First-principles data

Within r2SCAN, LuZrPt<sub>3</sub>Au (space group Cm) (remark: doubtful: it includes the strain energy of another functional's geometry) is found to have an enthalpy of mixing ΔH<sub>mix</sub> from the C2/m end members LuZrAu<sub>4</sub> and LuZrPt<sub>4</sub> of -58.67 meV per atom.